First-principles data

Task: estimate the HSE result for tetragonal Tl4CaTe3 [I4/mcm].
Answer: calculated Eg^dir 0.97 eV and calculated E_gap with SO coupling 0.22 eV

Task: estimate the HSE result for Sc2Al2C3 [R-3m].
Answer: calculated Eg^dir 1.35 eV

Q: What does HSE give for cubic MoSeBr [F-43m]?
A: The calculated Eg^dir is 1.72 eV and the calculated E_gap with SO coupling is 1.64 eV.

Task: estimate the HSE result for cubic Eu3Al2Si3O12 [Ia-3d].
Answer: calculated Eg^dir 1.32 eV